Calculated properties

Calculations on CoSi$_2$ in Fm$\bar{3}$m (exactly stoichiometric) with RPBE + transition-state theory with r²SCAN vibrations (remark: the same calculation in r2SCAN missed its lab check on diffusion in compounds; the vibrations may not be converged with the k-points; a lower path may exist) yield a log10 of the net-transport (not tracer) diffusivity of whole formula units in cm²/s at 100 °C of -47.7, a log10 of the net-transport (not tracer) diffusivity of whole formula units in cm²/s at 300 °C of -32.2 and a log10 of the net-transport (not tracer) diffusivity of whole formula units in cm²/s at 400 °C of -27.6.